Calculated properties

Q: What does RPBE on r2SCAN geometries give for dissolved Fe in AuAl2 (space group Fm-3m) (rich limits set by the pure elements or spontaneous vacancies, ignoring other compounds) (remark: the same calculation in r2SCAN missed its lab check; this route is in doubt)?
A: The equilibrium activation energy Q for diffusion via Al vacancies in the Au-rich limit, measured from its lowest-energy site is 1.60 eV and the equilibrium activation energy for diffusion by the Al vacancy mechanism, relative to its most stable site (Al-rich limit) is 3.90 eV.